DFT results

Within r2SCAN+rVV10, the reaction Mo(CO)6 → MoC6O6(NH2)* (in which the surface's Si-N bond parts, with what it took from the surface in brackets) at a full inhibitor layer of HCOOH (bound by HCOOH + NH2* → CHO2* + NH3; 4.3 per nm²), less one molecule per cell, on amorphous Si3N4 with 4.3 NH2 and 4.3 NH per nm² (1.16 nm² cell) (remark: an unconfirmed saddle; one patch of a glass that a learned potential made; the slab has a lower form) is found to have a reacting O-Si distance at the transition state of 2.18 Å, a reacting C-N distance at the transition state of 1.47 Å and a reacting Si-N distance at the transition state of 1.93 Å.

Within RPBE ΔSCF on r2SCAN+rVV10 geometries, a surface W atom (bonded to 2 H and 10 W, and to S of the adsorbate; 0.1 Å above the adsorbate-free surface's top heavy atom) beside reacted H2S (split into S (on W) and 2 × H (on W)) on clean (110) surface of tungsten (at a coverage of 0.88/nm²) (remark: its lab check passed, but had no case like this; other products may be lower) is found to have a W 4f7/2 core-level binding energy (CLBE, Fermi-level reference, aligned to one measured peak) of 31.49 eV and a W 4f7/2 binding energy shift relative to the substrate peak of 0.09 eV.

Within HSE06 on r2SCAN geometries, an O atom (of a hydroxyl; neighbours Ga at 1.88 Å (which has 5 O), In at 2.42 Å (5 O); H at 0.972 Å; 0.97 Å from the defect) at interstitial H (charge -1; as a hydroxyl; nearest metals Ga at 2.4 Å, In at 2.8 Å, In at 2.9 Å, In at 3.1 Å and Ga at 3.1 Å) in amorphous In-Ga-Zn oxide (In:Ga:Zn = 3:2:1) (remark: such values missed their lab check; a learned potential made the glass; metals trap two of the electrons, and in HSE06 such forms are almost never as stable as charge +1; includes a lasting rearrangement of the glass) is found to have a C_Q(¹⁷O) of -6.44 MHz and a η_Q of 0.81.

one Ir adatom on Ir(111) with substitutional Pt at x = 0.25 in the first atomic layer was studied in r2SCAN+rVV10 (remark: this method missed its lab check on metal adatoms; the added element's arrangement is assumed), where its energy change on adsorbing an isolated atom on the surface (negative if bound) equals -5.565 eV.

Within HSE06, interstitial O in cubic yttria (No. 206) (charge -1, spin 1/2, about C1 symmetry, nucleus: O with 4 Y at 2.23 to 2.30 Å, 2.71 Å from the atom with the most spin) (remark: this charge is never the stable one) is found to have a ¹⁷O isotropic hyperfine coupling constant of -9.58 MHz, a ¹⁷O anisotropic hfi parameter (A∥ − a)/2 of -7.68 MHz, a ¹⁷O quadrupolar coupling constant C_Q of -0.81 MHz, a quadrupolar asymmetry parameter η_Q of 0.49, a net unpaired spin inside the atomic Voronoi polyhedron of 0.043 electrons and a local s-channel spin population (PAW-sphere projection) of 0.001 electrons.

Within CCSD(T)//PBE0-D3(BJ), the gas-phase reaction ZnH(NMe2) → ZnH + NMe2 (remark: not checked against measurements) is found to have a bond dissociation enthalpy at 298 K of 312.4 kJ mol⁻¹.

Within RPBE//rev-vdW-DF2, the reaction AlCpCl2* → AlCpCl* + Cl* on Al-terminated Al3Ti(110) (remark: this method puts whole depositions too far uphill) is found to have a ΔE of reaction with adsorbates at infinite separation of 0.06 eV.

A Zn atom (bonded to 3 O; to 4 O without the defect; 2.41 Å from the defect) at an O vacancy holding two H (charge +2; as one H on metal and a hydroxyl; the missing O was bonded to 2 Ga and 1 Zn; nearest metals Ga at 1.4 Å, Zn at 1.9 Å, Ga at 2.3 Å, Zn at 3.6 Å and Zn at 3.6 Å) in Ga-Zn-O in the amorphous phase (Ga:Zn at. ratio 1:5) was studied in LAK on r2SCAN geometries (remark: such values missed their lab check; a learned potential made the glass; includes a lasting rearrangement of the glass), where its C_Q(⁶⁷Zn) equals 52.1 MHz.

Within ωB97M-V/C-PCM//B3LYP-D4, Si–N acid hydrolysis with H3O⁺(aq) at Si(OH)2-NH in cyclo-Si(OH)2NH(SiH2NH)3 (Si3N4 cluster model) (microsolvated by 3 extra waters, 1 mol/L etchant, associative route) (remark: this method missed its lab check; in ωB97M-V/SMD it lies below a neighboring minimum, so is no barrier from that side) is found to have a ΔG of TS2 vs. separated reactants (H transfer, 25 °C) of 36.2 kJ mol⁻¹ and a ΔG(separated reactants → Si-N cleavage TS3) at 25 °C of 36.2 kJ mol⁻¹.

Within r2SCAN-D4/SMD//B3LYP-D4, the wet-etch step in which aqueous OH⁻ cleaves the SiC or SiCO model cluster Si(CH2SiH3)2F-CH2SiH3 at the Si-C bond (microsolvated by 3 extra waters, 1 mol/L etchant, associative route) (remark: this method missed its lab check) is found to have an effective activation Gibbs energy at 25 °C (maximum rise above the lowest preceding minimum, reactants included) of 102.4 kJ mol⁻¹ and a log10 of the Eyring rate constant per bond (s⁻¹) at 25 °C and 1 M etchant of -5.1.

Within LAK on r2SCAN geometries, a Zn atom (bonded to 4 O; 3.61 Å from the defect) at an O vacancy holding one H (charge -1; as H on metal; the missing O was bonded to 1 In, 1 Ga and 2 Zn; nearest metals Zn at 1.7 Å, Zn at 1.8 Å, Ga at 1.8 Å, In at 2.6 Å and Zn at 3.3 Å) in amorphous InGaZnO4 (cooled at 270 K/ps) (remark: such values missed their lab check; a learned potential made the glass; it may ionize in a larger cell; metals trap two of the electrons, and in HSE06 such forms are almost never as stable as charge +1) is found to have a C_Q(⁶⁷Zn) of 19.5 MHz.

Within optB88-vdW//rev-vdW-DF2, the CH2CCHC adsorbate on a Ni/Si-terminated NiSi(010) slab (bulk axes b < a < c) (remark: the same calculation in rev-vdW-DF2 missed its lab check) is found to have an E_f (vs. CH4(g), H2(g)) of 4.21 eV.

Within r2SCAN+rVV10, single Bi atom on free-standing monolayer 1H-MoSe2 with a single Mo vacancy (transition-state structure for through-plane migration across the sheet) is found to have a vertical distance from the sheet midplane of 1.83 Å, a Bader charge on the Bi atom of 0.74 e, an atomic moment of bismuth by Hirshfeld analysis of 0.62 Bohr magnetons, a net spin magnetization of 1 Bohr magnetons, a minimum Bi–Se separation of 2.62 Å and an energy cost of deforming the sheet of 1.88 eV.

perovskite-phase LaGaO3 (space group Pnma, zero stress, pseudocubic axes with a ≤ b ≤ c) was studied in LDA (remark: this method missed its lab check), where its lattice constant a equals 3.846 Å, its b equals 3.855 Å, its unit-cell edge length c equals 3.855 Å and its V per formula unit equals 57.16 Å3.

an isolated B⁰–Ca⁰ atom pair (zero of energy at infinitely separated atoms, lowest electronic state obtained) was studied in scalar-relativistic r2SCAN (remark: not checked against measurements), where its interatomic potential at 0.8 Å equals 68.18 eV, its interatomic potential at 0.9 Å equals 41.42 eV, its interatomic potential at 1 Å equals 25.57 eV, its interatomic potential at 1.1 Å equals 16.27 eV, its interatomic potential at 1.2 Å equals 10.75 eV and its interatomic potential at 1.3 Å equals 7.300 eV.

Cl substituting for Al at the Σ3 (112)[1-10] symmetric tilt grain boundary in CsCl-type RuAl (number of solute atoms per unit GB area = 2.29 nm⁻²) was studied in LAK + Landauer transport (remark: the same calculation in r2SCAN missed its lab check on pure metals' clean boundaries; may not be converged), where its solute-induced increase in specific grain boundary resistance equals 0.36 fΩ m², its resistance-area product equals 1.06 fΩ m², its mean probability of electron backscattering at the interface equals 59.1 % and its Landauer G/A equals 0.5589 ×10¹⁵ S/m².

Within optB88-vdW on rev-vdW-DF2 geometries, an ordered monolayer of the alkene C13H24 (Si-H* + R-CH=CH2 → Si-CH2CH2R*, R = undec-10-enyl) on Si(100)-(2×1), with one H on each dimer atom (3.38 molecules per nm², 2 per cell) (remark: this kind of calculation missed its lab check; such changes were mostly too negative) is found to have a surface-dipole contribution to the work function change on coating (vacuum-level step, no band bending) of -0.53 eV.

gaseous TaCl4(OSiH3) (name: tetrachloro(siloxo)tantalum) was studied in binary-encounter-Bethe (BEB) theory on Hartree-Fock orbitals with an ωB97M-V threshold (remark: not checked against measurements; Hartree-Fock's electronic state may differ from DFT's), where its total electron ionization cross section at 12 eV equals 0.116 Å², its total electron ionization cross section at 15 eV equals 1.74 Å², its total electron ionization cross section at 20 eV equals 6.65 Å², its total electron ionization cross section at 30 eV equals 13.5 Å², its total electron ionization cross section at 50 eV equals 19.1 Å² and its total electron ionization cross section at 70 eV equals 20.2 Å².

Within ωB97X-D3(BJ), gaseous HNsBu2⁺ (doublet, cation of: di-sec-butylamine) is found to have a length of the shortest C-H bond of 1.099 Å, a r_max(C–H) of 1.105 Å, a shortest C–C bond of 1.527 Å, a C-C bond length (max.) of 1.546 Å, a r(C–N) of 1.445 Å and a r(N–H) of 1.022 Å.

Within r2SCAN, an O atom (bonded to 2 In and 1 Zn at 1.90 to 2.14 Å) in amorphous 5:1:3 indium-gallium-zinc oxide (defect-free, melt-quenched sample 4) (remark: such values missed their lab check; a learned potential made the glass) is found to have a C_Q(¹⁷O) of 4.42 MHz and a η_Q of 0.66.

wurtzite-structure AlN containing 25 at.% magnesium and 12.5 at.% tantalum relative to total cations ((0001) growth plane, +3% biaxial strain, one quasi-random Al30Mg12Ta6N48 simulation cell, free of domain walls) was studied in LDA (remark: not checked against measurements), where its piezoelectric coefficient e31 equals -0.60 C/m², its piezoelectric coefficient e15 equals -0.11 C/m² and its e31,eff of a substrate-clamped thin film equals -6.41 C/m².

Within HISS, Y on Al's site in alpha-Al2O3 (R-3c) (net spin 1 μB at charge +1 and 0 μB at charge 0) (remark: such values missed their lab check) is found to have a vertical optical emission energy, conduction band to defect, charge +1 before capture of 6.66 eV and a vertical photoionization energy for hole emission from charge state +1 of 2.78 eV.

An O atom (bonded to H and C; donating an H bond to O) of intact adsorbed acetic acid on 0.5 ML O(3-fold hollow)/Mo(110)-(2×1) (at a coverage of 0.89/nm²) was studied in r2SCAN ΔSCF on r2SCAN+rVV10 geometries, where its O 1s core-level binding energy (CLBE, Fermi-level reference, aligned to one measured peak) equals 533.47 eV.

Within transition-state theory on r2SCAN+rVV10, the reaction [C4H10O3Si]H* + Ru(EtCp)2 → [C4H10O3Si]Ru(EtCp)* + EtCpH (Ru(EtCp)2 = bis(ethylcyclopentadienyl)ruthenium) at a full inhibitor layer of butyltrihydroxysilane (bound by Si(nBu)(OH)3 → SiC4H11O3* + H*; 2.8 per nm²) on methylated amorphous SiO2 (a model of SiOCH), with 2.8 Si-CH3 and 1.4 OH per nm² (1.45 nm² cell, gas at 10 Pa) (remark: not checked against measurements; one patch of a glass that a learned potential made; the slab may have a lower form; with estimated vibrations) is found to have an Arrhenius activation energy of the surface reaction starting from the adsorbed state at 250 °C of 2.27 eV, a log10 of the forward prefactor in s⁻¹ at 250 °C, with the adsorbed state as the initial state of 13.2, a log10 of the first-order rate constant for reaction of the adsorbed species, in s⁻¹, at 250 °C of -8.7, a log10 of the rate constant of the reverse reaction in s⁻¹ at 250 °C of 5.1, an Arrhenius activation energy for desorption of the gaseous product at 250 °C of 1.45 eV and a log10 of the frequency factor for desorption of the gaseous product in s⁻¹ at 250 °C of 19.2.

The impurity-diffusion jump of one vanadium atom into a neighboring gold vacancy in gold (Au) (No. 225) (jump vector (0, 0.5, 0.5) in fractional coordinates, jump length 2.92 Å) was studied in r2SCAN + a wind-force scattering model (remark: this method missed its lab check; rough, as its electronic state may switch along the path; two electronic states nearly tie, and the other would give another value; the functionals differ widely; not relaxed in its magnetic state), where its electron-wind coefficient K = Z*_wind ρ for current along the jump (negative for a push along the electron flow) equals -132 μΩ-cm.

Within rev-vdW-DF2//r2SCAN+rVV10, the reaction SiH3* + H* → SiH2* + H2(g) (elimination from an adsorbed fragment; the group's H leaves with the other site's H, and its Si atom bonds to that site) at two neighbouring top atoms (Si-SiH3 and Si-H) on 4H-SiC(0001) (rest of the surface covered with H) (simulation cell of area 0.98 nm²) (remark: not checked against measurements) is found to have a reaction energy ΔE with the products at infinite separation of 1.35 eV, a reaction energy (to the adsorbed products, before desorption) of 1.31 eV and a desorption energy E_des of the gaseous product of 0.05 eV.

The initial uptake of tetrakis(dimethylamido)molybdenum after the inhibitor acetylacetone (enol) (100 Pa; a full layer wherever it stays) on clean Mo(110) vs. amorphous SiO2 with 4.1 OH/nm² (precursor partial pressure 10 Pa) was studied in transition-state theory on r2SCAN+rVV10 (no better than guessing on published processes) (remark: this method missed its lab check on sticking probabilities; first steps on ideal surfaces, not a film's selectivity; one patch of a glass that a learned potential made; the slab has a lower form; this approach missed its lab check on selectivity; uptake on Mo(110) may be too high; uptake on SiO2 may be too high), where its log10 of the uptake selectivity for Mo(110) over SiO2 (ratio of rates) at 150 °C equals -27.4, its log10 of the uptake selectivity for Mo(110) over SiO2 (ratio of rates) at 250 °C equals -24.0 and its log10 of the uptake selectivity for Mo(110) over SiO2 (ratio of rates) at 350 °C equals -21.6.

The reaction O-H* + Hf(NMe2)4 → O-Hf(NMe2)3* + HNMe2 (Hf(NMe2)4 = tetrakis(dimethylamido)hafnium) at a full inhibitor layer of acetylacetone (enol) (bound by Hacac + OH* → C5H7O2* + H2O; 3.3 per nm²), less one molecule per cell, on a-HfO2 with an OH site density of 6.7 sites/nm² (supercell area of 1.19 nm²) was studied in ωB97M-V//r2SCAN+rVV10 (remark: not checked against measurements; a surface atom is drawn up, over an unknown barrier; an unconfirmed saddle; one patch of a glass that a learned potential made), where its apparent barrier (transition state vs. separated reactants) equals 0.70 eV, its reaction barrier from the adsorbed state equals 1.56 eV and its inhibitor-induced shift in transition-state energy (inhibited minus uninhibited surface, each at its best site) equals 2.83 eV.

the gas-phase reaction Al(CH3)3 + Si(OH)(OSiH3)3 → Al(OSi(OSiH3)3)(CH3)2 + CH4 (second reactant: a molecular model of a lone silanol; surface modeled: silica) was studied in r2SCAN-D4//ωB97X-D3(BJ) (remark: not checked against measurements; the new group bends back onto the metal, which a surface may not allow), where its enthalpy change of the reaction at 298 K equals -186.2 kJ mol⁻¹.

An As dopant on a Ba site in tetragonal BTO was studied in r2SCAN with HSE06 band edges (remark: the perfect host is probably unstable at 0 K; a further charge may be stable), where its lowest stable defect charge state equals 0.00 e.

Within PBEsol ΔSCF on HSE06 geometries, an O atom (bonded to 3 Al at 1.80 to 1.90 Å; 1.9 Å from the defect's centre; 3.8 Å into the amorphous Al2O3 from the interface) at an O vacancy (charge +2; 5.1 Å into the amorphous Al2O3 from the interface) in a stack of amorphous Al2O3 on amorphous InGaZn4O7 (remark: atoms' shifts narrowly missed their lab check; one small model of the interface; includes a wider rearrangement of the stack; includes this model's interface dipole) is found to have an O 1s CLS vs. mean BE inside defect-free a-InGaZn4O7 of 2.38 eV, an O 1s initial-state shift with respect to the average binding energy in the interior of the amorphous InGaZn4O7 without the defect of 1.05 eV and a ΔBE(O 1s), final-state component, w.r.t. avg. BE inside defect-free a-InGaZn4O7 of 1.33 eV.

gaseous CoMe(CO)4⁺ (doublet, cation of: tetracarbonyl(methyl)cobalt) was studied in ωB97X-D3(BJ), where its Hirshfeld charge on Co equals 0.14 e, its Hirshfeld charge of the methyl ligand equals 0.02 e, its least positive Hirshfeld partial charge among the CO ligands equals 0.20 e, its highest q_Hirshfeld among the carbonyl ligands equals 0.22 e, its Hirshfeld ρ_s(Co) equals 1.02 and its Hirshfeld spin population on CH₃ equals -0.08.